{"formula": "platinum mercury chloride PtHg4Cl2", "sg": "I4/mcm", "xc": "r2SCAN+D3", "formation enthalpy [eV/atom]": -0.28}
{"formula": "vanadium(II) chloride (VCl2)", "sg": "Pnnm", "xc": "r²SCAN", "net magnetic moment μ [μ_B/atom]": 0.00}